Simulation summary

La<sub>3</sub>Pd<sub>4</sub>Ge<sub>4</sub> (space group Immm) / PBEsol / resistivity of a square wire of width 8 nm at 300 K 79.6 micro-ohm cm